* Zr2Pd2InBi (I-42d, no. 122): HSE computed band gap 0.58 eV
* Rb3CrNp2S6 (C2/m): HSE computed band gap 1.16 eV